formula, space group, functional, result
Ca3PbS4 (calcium lead sulfide), Cmmm, HSE06, calculated lowest direct bandgap 3.30 eV; density 3.92 g/cm^3; decomposition energy (negative if stable) 19 meV atom⁻¹
La2BeO4 (lanthanum beryllium oxide), Pnma, r2SCAN, static dielectric constant ε0 20.5
CaAl2O4 (calcium aluminum oxide), P2_1/m, HSE06, net magnetic moment μ 0.00 μB per atom
NiSi2P3, Cmc2_1, r2SCAN, density 3.34 g/cm^3; decomposition energy (negative if stable) 52 meV atom⁻¹; cohesive energy per atom 4.29 eV/atom; D(EF) 0.41 per eV per atom
Na3BaSrN, P3m1, "phonons alone in r2SCAN, at 300 K", electron mean free path λ at 300 K (r2SCAN) 22.1 nm
K4SrSi3O9, Ama2, r2SCAN, density 3.01 g/cm^3; decomposition energy (negative if stable) -14 meV atom⁻¹; cohesive energy per atom 5.40 eV/atom
LiLa2Mg3, P63/mmc, PBEsol, logarithmically averaged phonon energy ħω_log 7.3 meV; London penetration depth λL in the clean limit 102 nm; coherence length ξ of the defect-free superconductor 37 nm; relative width of the superconducting gap distribution on the Fermi surface 21 %; product λ⟨ω²⟩ of EPC constant and mean square phonon frequency 121 meV²
SnPo, Pnma, vdW-DF-cx, enthalpy of formation -0.14 eV/atom
Sr8Sb4H2O, I4/mmm, r2SCAN+rVV10, density 4.68 g/cm^3; decomposition energy (negative if stable) 4 meV atom⁻¹; cohesive energy per atom 3.72 eV/atom
CsNaTiSe3 (cesium sodium titanium selenide), Cmcm, r2SCAN+rVV10, frequency of the lowest-lying optical mode -26 cm-1; maximum phonon frequency ω_max at Γ (with NAC) 390 cm-1
elpasolite K2NaScF6, Fm-3m, r2SCAN+rVV10, net magnetic moment μ 0.00 μB per atom
ThSbTe, I4/mmm, r2SCAN+rVV10, net magnetic moment μ 0.00 μB per atom